| Compound | Space group | Theory | Result |
|---|---|---|---|
| monoclinic V4Rh | C2/m | RPA@r²SCAN | formation energy per atom -0.22 eV/atom |
| Li2BaP2 | I4/mmm | vdW-DF3-opt2 | cell volume per atom 19.7 Å³/atom |